{"formula": "Ca2CoWO6", "sg": "Fm-3m", "xc": "PET-OMat-S (machine-learned potential)", "G_VRH [GPa]": 64.46, "Hill-averaged Young's modulus [GPa]": 168.9, "elastic tensor component C11 [GPa]": 246.7, "elastic tensor component C12 [GPa]": 99.49, "elastic tensor component C44 [GPa]": 58.99, "Poisson's ratio (Voigt–Reuss–Hill average)": 0.310}
{"formula": "K2IrBr6", "sg": "Fm-3m", "xc": "PET-OMat-S (machine-learned potential)", "G_VRH [GPa]": 4.29, "Hill-averaged Young's modulus [GPa]": 11.47, "elastic tensor component C11 [GPa]": 14.66, "elastic tensor component C12 [GPa]": 10.40, "elastic tensor component C44 [GPa]": 6.83, "Poisson's ratio (Voigt–Reuss–Hill average)": 0.338}
{"formula": "BiCo2F9", "sg": "P321", "xc": "PET-OMat-S (machine-learned potential)", "G_VRH [GPa]": 11.02, "Hill-averaged Young's modulus [GPa]": 26.91, "elastic tensor component C11 [GPa]": 15.48, "elastic tensor component C12 [GPa]": 6.57, "elastic tensor component C13 [GPa]": 17.66, "elastic tensor component C33 [GPa]": 82.11}
{"formula": "MnIr4CuAl2", "sg": "P4/mmm", "xc": "PET-OMat-S (machine-learned potential)", "G_VRH [GPa]": 100.3, "Hill-averaged Young's modulus [GPa]": 262.0, "elastic tensor component C11 [GPa]": 384.4, "elastic tensor component C12 [GPa]": 105.2, "elastic tensor component C13 [GPa]": 182.6, "elastic tensor component C33 [GPa]": 312.0}
{"formula": "Zr2NbGe2", "sg": "P4/mbm", "xc": "SevenNet-l3i5 (machine-learned potential)", "G_VRH [GPa]": 52.19, "Hill-averaged Young's modulus [GPa]": 139.6, "elastic tensor component C11 [GPa]": 206.7, "elastic tensor component C12 [GPa]": 119.3, "elastic tensor component C13 [GPa]": 108.5, "elastic tensor component C33 [GPa]": 199.1}
{"formula": "ScZrTaO6", "sg": "P-31c", "case": "fixed ScTiTaO6 cell", "xc": "SevenNet-0 (machine-learned potential)", "G_VRH [GPa]": 74.42, "Hill-averaged Young's modulus [GPa]": 200.3, "elastic tensor component C11 [GPa]": 372.9, "elastic tensor component C12 [GPa]": 226.6, "elastic tensor component C13 [GPa]": 169.0, "elastic tensor component C33 [GPa]": 211.2}
{"formula": "Ti4RuNiAl6", "sg": "Imm2", "xc": "MACE-MPA-0 (machine-learned potential)", "G_VRH [GPa]": 64.85, "Hill-averaged Young's modulus [GPa]": 168.2, "Poisson's ratio (Voigt–Reuss–Hill average)": 0.297, "polycrystalline longitudinal sound velocity [km s⁻¹]": 6.897, "S-wave velocity of the polycrystalline material [km s⁻¹]": 3.708, "elastic-constant Debye temperature TD [K]": 499.2}
{"formula": "Ti5CuAl4", "sg": "P4/mmm", "xc": "EAM (force field)", "G_VRH [GPa]": 25.78, "Hill-averaged Young's modulus [GPa]": 69.56, "elastic tensor component C11 [GPa]": 134.2, "elastic tensor component C12 [GPa]": 44.73, "elastic tensor component C13 [GPa]": 64.96, "elastic tensor component C33 [GPa]": 83.66}
{"formula": "SnSb2O6", "sg": "C2/c", "xc": "PET-OMat-S (machine-learned potential)", "G_VRH [GPa]": 56.97, "Hill-averaged Young's modulus [GPa]": 141.4, "Poisson's ratio (Voigt–Reuss–Hill average)": 0.241, "polycrystalline longitudinal sound velocity [km s⁻¹]": 5.142, "S-wave velocity of the polycrystalline material [km s⁻¹]": 3.003, "elastic-constant Debye temperature TD [K]": 417.6}
{"formula": "SrSnO3 (strontium tin oxide)", "sg": "R-3", "xc": "DFT (PBEsol)", "G_VRH [GPa]": 47.04, "Hill-averaged Young's modulus [GPa]": 124.6, "elastic tensor component C11 [GPa]": 212.6, "elastic tensor component C12 [GPa]": 115.7, "elastic tensor component C13 [GPa]": 71.02}
{"formula": "KB2BiO6", "sg": "R-3", "xc": "DFT (PBEsol)", "G_VRH [GPa]": 28.53, "Hill-averaged Young's modulus [GPa]": 72.33, "elastic tensor component C11 [GPa]": 136.0, "elastic tensor component C12 [GPa]": 33.23, "elastic tensor component C13 [GPa]": 31.49}
{"formula": "Nb3VAu2", "sg": "C2/m", "xc": "PET-OMAD-S (machine-learned potential)", "G_VRH [GPa]": 43.51, "Hill-averaged Young's modulus [GPa]": 120.6, "ω_max(Γ) of the simulation cell [cm⁻¹]": 234.6, "ΔE vs. Amm2 order [meV atom⁻¹]": 0.264, "Poisson's ratio (Voigt–Reuss–Hill average)": 0.385, "polycrystalline longitudinal sound velocity [km s⁻¹]": 4.381}
{"formula": "Ir4Rh4Zn4MgAl3", "sg": "P-42m", "xc": "PET-OMAD-S (machine-learned potential)", "G_VRH [GPa]": 95.25, "Hill-averaged Young's modulus [GPa]": 246.1, "elastic tensor component C11 [GPa]": 295.8, "elastic tensor component C12 [GPa]": 150.7, "elastic tensor component C13 [GPa]": 151.2, "elastic tensor component C33 [GPa]": 278.9}
{"formula": "Se2S", "sg": "C2", "xc": "r2SCAN+D3(BJ)", "G_VRH [GPa]": 9.72, "Hill-averaged Young's modulus [GPa]": 24.72, "Poisson's ratio (Voigt–Reuss–Hill average)": 0.271}
{"formula": "VNi4S4", "sg": "I-42m", "xc": "PET-OMat-S (machine-learned potential)", "G_VRH [GPa]": 45.17, "Hill-averaged Young's modulus [GPa]": 119.4, "elastic tensor component C11 [GPa]": 171.5, "elastic tensor component C12 [GPa]": 78.36, "elastic tensor component C13 [GPa]": 86.96, "elastic tensor component C33 [GPa]": 156.3}
{"formula": "CuAgSi4As6", "sg": "Cm", "xc": "SevenNet-0 (machine-learned potential)", "G_VRH [GPa]": 14.72, "Hill-averaged Young's modulus [GPa]": 40.89, "Poisson's ratio (Voigt–Reuss–Hill average)": 0.389, "polycrystalline longitudinal sound velocity [km s⁻¹]": 4.194, "S-wave velocity of the polycrystalline material [km s⁻¹]": 1.787, "elastic-constant Debye temperature TD [K]": 214.6}
{"formula": "Fe4CoPt3", "sg": "P4/mmm", "xc": "PET-OMat-S (machine-learned potential)", "G_VRH [GPa]": 77.41, "Hill-averaged Young's modulus [GPa]": 205.3, "elastic tensor component C11 [GPa]": 306.3, "elastic tensor component C12 [GPa]": 100.9, "elastic tensor component C13 [GPa]": 171.7, "elastic tensor component C33 [GPa]": 277.9}
{"formula": "CoFeAs", "sg": "F-43m", "xc": "DFT (PBEsol)", "remark": "doubtful: the cell is unstable against strain in DFT", "G_VRH [GPa]": 62.64, "Hill-averaged Young's modulus [GPa]": 169.3, "elastic tensor component C11 [GPa]": 276.8, "elastic tensor component C12 [GPa]": 146.1, "elastic tensor component C44 [GPa]": 60.91, "Poisson's ratio (Voigt–Reuss–Hill average)": 0.351}
{"formula": "V2Hf2C3", "sg": "R3m", "xc": "MACE-MPA-0 (machine-learned potential)", "G_VRH [GPa]": 98.81, "Hill-averaged Young's modulus [GPa]": 257.6, "elastic tensor component C11 [GPa]": 411.3, "elastic tensor component C12 [GPa]": 136.8, "elastic tensor component C13 [GPa]": 151.2, "elastic tensor component C33 [GPa]": 288.8}
{"formula": "Co3Ni5", "sg": "I-4m2", "xc": "MACE-MPA-0 (machine-learned potential)", "G_VRH [GPa]": 112.5, "Hill-averaged Young's modulus [GPa]": 288.5, "elastic tensor component C11 [GPa]": 320.7, "elastic tensor component C12 [GPa]": 165.7, "elastic tensor component C13 [GPa]": 173.5, "elastic tensor component C33 [GPa]": 326.9}
{"formula": "TiMoCN", "sg": "P4/mmm", "xc": "PET-OMAD-S (machine-learned potential)", "G_VRH [GPa]": 136.5, "Hill-averaged Young's modulus [GPa]": 349.0, "elastic tensor component C11 [GPa]": 400.0, "elastic tensor component C12 [GPa]": 250.4, "elastic tensor component C13 [GPa]": 108.9, "elastic tensor component C33 [GPa]": 631.4}
{"formula": "Zr2I5Br", "sg": "Amm2", "case": "fixed Zr2I5Cl cell", "xc": "rVV10", "remark": "doubtful: a control may not isolate what it is meant to, or may not be quite as described", "G_VRH [GPa]": 11.18, "Hill-averaged Young's modulus [GPa]": 27.74}
{"formula": "Be3Zn3S4Te2", "sg": "P3m1", "xc": "PET-OMat-S (machine-learned potential)", "G_VRH [GPa]": 35.89, "Hill-averaged Young's modulus [GPa]": 90.84, "elastic tensor component C11 [GPa]": 114.1, "elastic tensor component C12 [GPa]": 42.84, "elastic tensor component C13 [GPa]": 31.64, "elastic tensor component C33 [GPa]": 141.2}
{"formula": "LiZnAs (lithium zinc arsenide)", "sg": "P63mc", "xc": "PET-OMat-S (machine-learned potential)", "G_VRH [GPa]": 31.34, "Hill-averaged Young's modulus [GPa]": 78.57, "elastic tensor component C11 [GPa]": 102.2, "elastic tensor component C12 [GPa]": 51.66, "elastic tensor component C13 [GPa]": 19.47, "elastic tensor component C33 [GPa]": 97.69}
{"formula": "YLuTi2O7", "sg": "C2", "xc": "MACE-MPA-0 (machine-learned potential)", "G_VRH [GPa]": 40.64, "Hill-averaged Young's modulus [GPa]": 109.8, "Poisson's ratio (Voigt–Reuss–Hill average)": 0.351, "polycrystalline longitudinal sound velocity [km s⁻¹]": 6.078, "S-wave velocity of the polycrystalline material [km s⁻¹]": 2.912, "elastic-constant Debye temperature TD [K]": 396.6}
{"formula": "ZrTaGeSn", "sg": "P3m1", "xc": "PET-MAD-S 1.6 (machine-learned potential)", "G_VRH [GPa]": 51.35, "Hill-averaged Young's modulus [GPa]": 135.0, "elastic tensor component C11 [GPa]": 154.8, "elastic tensor component C12 [GPa]": 103.3, "elastic tensor component C13 [GPa]": 104.2, "elastic tensor component C33 [GPa]": 156.7}
{"formula": "Rb3RhH6", "sg": "Fm-3m", "xc": "PET-MAD-S 1.6 (machine-learned potential)", "G_VRH [GPa]": 18.39, "Hill-averaged Young's modulus [GPa]": 44.80, "elastic tensor component C11 [GPa]": 64.99, "elastic tensor component C12 [GPa]": 7.23, "elastic tensor component C44 [GPa]": 13.48, "Poisson's ratio (Voigt–Reuss–Hill average)": 0.218}
{"formula": "RhAl (rhodium aluminide)", "sg": "P213", "xc": "DFT (PBEsol)", "G_VRH [GPa]": 88.75, "Hill-averaged Young's modulus [GPa]": 231.2, "elastic tensor component C11 [GPa]": 309.5, "elastic tensor component C12 [GPa]": 137.6, "elastic tensor component C44 [GPa]": 90.67, "Poisson's ratio (Voigt–Reuss–Hill average)": 0.302}
{"formula": "RbLiHfF6", "sg": "P312", "case": "fixed RbLiTiF6 cell", "xc": "PET-MAD-S 1.6 (machine-learned potential)", "G_VRH [GPa]": 14.58, "Hill-averaged Young's modulus [GPa]": 39.25, "elastic tensor component C11 [GPa]": 66.35, "elastic tensor component C12 [GPa]": 35.34, "elastic tensor component C13 [GPa]": 31.78, "elastic tensor component C33 [GPa]": 54.10}
{"formula": "Nb3W2", "sg": "C2/m", "xc": "PET-OMat-S (machine-learned potential)", "G_VRH [GPa]": 45.87, "Hill-averaged Young's modulus [GPa]": 128.4, "Poisson's ratio (Voigt–Reuss–Hill average)": 0.400, "polycrystalline longitudinal sound velocity [km s⁻¹]": 4.710, "S-wave velocity of the polycrystalline material [km s⁻¹]": 1.924, "elastic-constant Debye temperature TD [K]": 250.6}
{"formula": "CTe2 (carbon ditelluride)", "sg": "Pa-3", "xc": "r2SCAN+D3(BJ)", "G_VRH [GPa]": 2.49, "Hill-averaged Young's modulus [GPa]": 6.71, "elastic tensor component C11 [GPa]": 10.46, "elastic tensor component C12 [GPa]": 5.95, "elastic tensor component C44 [GPa]": 2.65, "Poisson's ratio (Voigt–Reuss–Hill average)": 0.350}
{"formula": "Sc3InGa2Al4P10", "sg": "C2", "xc": "PET-MAD-S 1.6 (machine-learned potential)", "G_VRH [GPa]": 26.33, "Hill-averaged Young's modulus [GPa]": 70.72, "Poisson's ratio (Voigt–Reuss–Hill average)": 0.343, "polycrystalline longitudinal sound velocity [km s⁻¹]": 6.098, "S-wave velocity of the polycrystalline material [km s⁻¹]": 2.981, "elastic-constant Debye temperature TD [K]": 352.5}